formula	symmetry	system	functional	remark	result	lab value
Al<sub>2</sub>NP	R3m	-3.6% (0001) biaxial strain	SCAN+rVV10	-	volume 14 Å³/atom	-
Ba<sub>3</sub>SeTe<sub>2</sub>	Immm	-	PBEsol	-	highest zone-centre vibration of the computed cell 120.9 cm⁻¹	-
GeBi2Se4	R-3m	-	HSE06	-	calculated smallest direct gap 0.887 eV	-
YSc<sub>3</sub>Zn<sub>4</sub>	P4/mmm	-	PBEsol	-	lowest optical phonon at the zone centre (negative if imaginary) 45.24 cm⁻¹; resistivity from phonons at 300 K (in the basal plane) 44.52 μΩ cm; resistivity from phonons at 300 K (along c) 51.54 μΩ cm; electron-phonon coupling constant λ 0.439; electrons' mean free path at 300 K 2.845 nm	-
CaCdSi	P4/nmm	-	r2SCAN+D3(BJ)-ATM	-	volume 23 Å³/atom	-
Pb3CdSn2Se6	Amm2	-	HSE06	doubtful	calculated smallest direct gap 1.200 eV	-
1T-SiTe<sub>2</sub>	-	fixed AsTe<sub>2</sub> cell	HSE06	-	calculated band gap 0.0 eV	-
Mg2ZrIn	P4/mmm	-	optB88-vdW	-	formation energy 0.0 eV/atom	-
TiPtS<sub>2</sub>Te<sub>2</sub>	P3m1	-	r2SCAN+rVV10	-	density of states within about 0.2 eV of the Fermi level 0.530 states/eV per atom; spin polarisation near the Fermi level 54.07 %; largest spin moment on one atom 0.223 μB	-
HfCrC	P3m1	-	HSE06	-	volume 14 Å³/atom	-
TiGeO<sub>4</sub>	I-4m2	-	r2SCAN	-	calculated band gap 2.8 eV	-
CuZr<sub>2</sub>N	R-3m	-	PBEsol	-	elastic constant C13 107.2 GPa; elastic constant C33 202.3 GPa; elastic constant C44 93.23 GPa; Drude plasma energy (mean over directions) 3.472 eV; Drude plasma energy (in the basal plane) 3.569 eV; Drude plasma energy (along c) 3.269 eV	-
HgZn<sub>3</sub>S<sub>2</sub>Se<sub>2</sub>	Pm	under uniaxial strain of +2% in the [100] direction	PBEsol	without LO-TO splitting	highest zone-center phonon 314 cm-1	-
FeGe2	I4/mcm	at 6 GPa	HSE06	-	density of states within about 0.2 eV of the Fermi level 0.209 states/eV per atom; spin polarisation near the Fermi level 50.83 %; largest spin moment on one atom 2.525 μB	FeGe2 (I4/mcm) at ambient pressure: ordered moment 1 μB (for Fe, 4.2 K, approximate)
ZrTiS<sub>4</sub>Br<sub>4</sub>	C2	-	TASK	doubtful	electron effective mass 4.54 m_e	-
Cd<sub>3</sub>ZnSTe<sub>3</sub>	R3m	+1.5% (11-20) biaxial strain	HSE06	-	volume 32 Å³/atom	-
CsLiTe	P-6m2	-	HSE12	-	calculated smallest direct gap 3.146 eV	-
rutile IrO<sub>2</sub>	-	+2% uniaxial deformation along [100], cell otherwise fixed	r2SCAN	-	density of states within about 0.2 eV of the Fermi level 0.496 states/eV per atom; energy relative to the unstrained cell 4.449 meV/atom; uniaxial stress, positive in tension 6.593 GPa	-
Sc2TaC2	C2/c	-	r2SCAN	-	mean distance from the Sc site to its 4 nearest neighbours 2.336 Å	-
Hf2GaGe3	R-3m	-	PET-OMAD-S (machine-learned potential)	-	volume 18 Å³/atom	-
Sc<sub>5</sub>AlN<sub>6</sub>	Cmmm	-	mTASK	-	electron effective mass 0.29 m_e	-
BaB<sub>2</sub>SnO<sub>6</sub>	R-3	-1% (0001) biaxial strain	PBEsol	-	energy relative to the unstrained cell 1.486 meV/atom; mean in-plane stress, positive in tension -1.841 GPa	-
Be3CdSe2Te2	Fmm2	-	DD-r2SCANH	-	calculated band gap 2.7 eV	-
Y<sub>2</sub>AlInO<sub>6</sub>	Cm	-3% (100) biaxial strain	N12-SX	-	calculated band gap 4.8 eV	-